Compound; Symmetry; Case; Method; Result
Pt₃In₂; P6₃/mmc; substitutional cadmium on the indium site (site 2 of 3), 1 in 16; MVS; density of states N(E) averaged over approximately E_F ± 0.4 eV 0.241 states/eV per atom
Sc5Au4In; P4/mmm; (101) surface, 9.9 Å film; r2SCAN+SOC; density of states N(E) averaged over approximately E_F ± 0.2 eV 0.761 states/eV per atom
CaIn₆Ga; P4/mmm; -; rev-vdW-DF2; density of states N(E) averaged over approximately E_F ± 0.4 eV 0.447 states/eV per atom
Bi₄Sb₂Se₉; C2/m; -; PET-MAD-S 1.6+D3(BJ) (machine-learned potential); bulk elastic modulus 32 GPa